Calculated properties

Ba2O3Zn (C2/c), Sb_Zn defect, 1 in 4 by r2SCAN meta-GGA -> theoretical largest spacing between adjacent energy levels near the Fermi level 1.989 eV
As2In7P2Sb3 (I-4m2), S_Sb defect (site 1 of 2), 1 in 6 by HSE06 hybrid DFT -> substitutional energy -0.09 eV